When Ba2SnTiO6 (P4/mmm, No. 123) is calculated with MACE-MPA-0 (machine-learned potential), the elastic constant C44 is 96.18 GPa.